First-principles data

Task: estimate the PBEsol result for the (110) surface of Fe2AlSi (space group P4/mmm) (3.9 Å film).
Answer: specific surface energy 2.31 J m⁻²

Q: What does MACE-MPA-0 (machine-learned potential) give for Cu substituting for Mg (next to 4 Se) in Mg2Zn3SSe4 (space group Imm2) (1 in 10)?
A: The substitution energy is 2.16 eV.

Task: estimate the MS-B86bl result for Au substituting for Cd (site 1 of 3) in Cd3ZnSSe3 (space group Pm) (1 in 12).
Answer: computed widest gap in the density of states around EF 0.739 eV and computed HOMO-LUMO gap 0.000 eV

Q: What does HSE06 give for Nb-site Bi (site 2 of 2) in monoclinic Nb₂GeO₆ (space group Cc, monoclinic) (1 in every 8 substituted)?
A: The unit cell dimension a is 17.16 angstrom, the b-axis length is 4.982 angstrom, the c lattice constant is 5.642 angstrom, the mean dopant–neighbour distance over the 6 closest atoms is 2.341 angstrom and the relative change in mean atomic volume is 5.495 %.

Task: estimate the PBEsol result for Ge-site Bi in hexagonal Hf₃Ti₂Ge₃ (space group P6₃/mcm, hexagonal) (1 in every 12 substituted).
Answer: substitution energy 1.99 eV

Q: What does r2SCAN+D3(BJ) give for a sheet of LaGeI (space group P-3m1) (2 layers)?
A: The computed band gap Eg is 0.00 eV.

Q: What does r2SCAN give for the tetragonal Ir₄Co(110) surface (space group I4/m, tetragonal) (12.6 Å slab)?
A: The computed band gap Eg is 0.00 eV.

Q: What does r2SCAN give for the monoclinic Pb₃Zn₂S₅(010) surface (space group C2/m, monoclinic) (4.1 Å slab)?
A: The computed minimum direct energy gap is 2.192 eV.